DFT results

Task: estimate the r²SCAN result for Mg3ZrCo8 (space group P3m1).
Answer: mean atoms-in-molecules (AIM) basin volume for Mg 5.5 Å^3, mean atoms-in-molecules (AIM) basin volume for Zr 14.3 Å^3 and mean atoms-in-molecules (AIM) basin volume for Co 16.2 Å^3

Task: estimate the r²SCAN result for LaMg$_2$In$_3$ (space group P6$_3$/mmc).
Answer: mean atoms-in-molecules (AIM) basin volume for La 26.0 Å^3, mean atoms-in-molecules (AIM) basin volume for Mg 9.6 Å^3 and mean atoms-in-molecules (AIM) basin volume for In 36.7 Å^3

Q: What does r²SCAN give for Rb2B10O14(OH)4·H2O (space group P-1)?
A: The mean atoms-in-molecules (AIM) basin volume for Rb is 27.4 Å^3, the mean atoms-in-molecules (AIM) basin volume for H is 1.8 Å^3, the mean atoms-in-molecules (AIM) basin volume for B is 1.4 Å^3 and the mean atoms-in-molecules (AIM) basin volume for O is 16.6 Å^3.

Task: estimate the r²SCAN result for Sc$_3$TiCu$_4$ (space group P4/mmm).
Answer: mean atoms-in-molecules (AIM) basin volume for Sc 11.5 Å^3, mean atoms-in-molecules (AIM) basin volume for Ti 11.7 Å^3 and mean atoms-in-molecules (AIM) basin volume for Cu 21.0 Å^3

Q: What does r2SCAN+rVV10 give for Rb5AtCl4 (space group C2/m)?
A: The mean atoms-in-molecules (AIM) basin volume for Rb is 29.4 Å^3, the mean atoms-in-molecules (AIM) basin volume for At is 63.6 Å^3 and the mean atoms-in-molecules (AIM) basin volume for Cl is 41.0 Å^3.

Task: estimate the r²SCAN result for K$_2$HgF$_6$ (space group P$\bar{3}$m1).
Answer: mean atoms-in-molecules (AIM) basin volume for K 18.6 Å^3, mean atoms-in-molecules (AIM) basin volume for Hg 14.0 Å^3 and mean atoms-in-molecules (AIM) basin volume for F 14.7 Å^3

Task: estimate the r²SCAN result for Ta$_2$MnNi$_9$ (space group P4/mmm).
Answer: mean atoms-in-molecules (AIM) basin volume for Ta 12.3 Å^3, mean atoms-in-molecules (AIM) basin volume for Mn 10.4 Å^3 and mean atoms-in-molecules (AIM) basin volume for Ni 11.8 Å^3

Q: What does r²SCAN give for CrFeIr$_2$ (space group P4/mmm)?
A: The mean atoms-in-molecules (AIM) basin volume for Cr is 9.6 Å^3, the mean atoms-in-molecules (AIM) basin volume for Fe is 9.4 Å^3 and the mean atoms-in-molecules (AIM) basin volume for Ir is 17.4 Å^3.

Task: estimate the r²SCAN result for Ga2SeS2 (space group Imm2).
Answer: mean atoms-in-molecules (AIM) basin volume for Ga 13.3 Å^3, mean atoms-in-molecules (AIM) basin volume for Se 32.6 Å^3 and mean atoms-in-molecules (AIM) basin volume for S 27.8 Å^3

Task: estimate the r2SCAN+U+rVV10 result for NaTl$_2$TiCl$_6$ (space group P$\bar{1}$).
Answer: mean atoms-in-molecules (AIM) basin volume for Na 8.5 Å^3, mean atoms-in-molecules (AIM) basin volume for Tl 31.2 Å^3, mean atoms-in-molecules (AIM) basin volume for Ti 9.4 Å^3 and mean atoms-in-molecules (AIM) basin volume for Cl 29.4 Å^3

Task: estimate the r²SCAN result for Sr2ScS3 (space group P-3m1).
Answer: mean atoms-in-molecules (AIM) basin volume for Sr 18.2 Å^3, mean atoms-in-molecules (AIM) basin volume for Sc 11.9 Å^3 and mean atoms-in-molecules (AIM) basin volume for S 31.0 Å^3

Task: estimate the r²SCAN result for Ag2Zn3Al (space group C2/m).
Answer: mean atoms-in-molecules (AIM) basin volume for Ag 18.5 Å^3, mean atoms-in-molecules (AIM) basin volume for Zn 15.5 Å^3 and mean atoms-in-molecules (AIM) basin volume for Al 13.1 Å^3

Task: estimate the r²SCAN result for Ni5Pt7 (space group Pm).
Answer: mean atoms-in-molecules (AIM) basin volume for Ni 10.4 Å^3 and mean atoms-in-molecules (AIM) basin volume for Pt 16.0 Å^3

Task: estimate the r2SCAN+U result for SrNpHfO$_6$ (space group P$\bar{3}$1c).
Answer: mean atoms-in-molecules (AIM) basin volume for Sr 18.0 Å^3, mean atoms-in-molecules (AIM) basin volume for Np 14.2 Å^3, mean atoms-in-molecules (AIM) basin volume for Hf 10.3 Å^3 and mean atoms-in-molecules (AIM) basin volume for O 16.3 Å^3

Task: estimate the r²SCAN result for CaAcMg$_2$ (space group Fm$\bar{3}$m).
Answer: mean atoms-in-molecules (AIM) basin volume for Ca 18.0 Å^3, mean atoms-in-molecules (AIM) basin volume for Ac 40.7 Å^3 and mean atoms-in-molecules (AIM) basin volume for Mg 37.9 Å^3

Task: estimate the r²SCAN result for Li2TaNbS4 (space group P-6m2).
Answer: mean atoms-in-molecules (AIM) basin volume for Li 3.4 Å^3, mean atoms-in-molecules (AIM) basin volume for Ta 13.6 Å^3, mean atoms-in-molecules (AIM) basin volume for Nb 13.5 Å^3 and mean atoms-in-molecules (AIM) basin volume for S 23.1 Å^3